{"compound": "ScInSi2O7", "space_group": "No. 5", "method": "PBE", "volume [Å³/atom]": 12.2}
{"compound": "Ni2AuSn", "space_group": "No. 225", "method": "r2SCAN", "volume [Å³/atom]": 14.4}